Computed values

Formula	Symmetry	System	Method	Remark	Surface energy [J/m2]
PdTeSe	P3m1	(11-20) surface plane, t_film = 5.8 Å	PET-MAD-S 1.6 (machine-learned potential)	-	0.59
TiCuAl2	Pmn21	(100) surface, 6.2 Å film	DFT (PBE)	doubtful: it includes the strain energy of another functional's geometry	1.49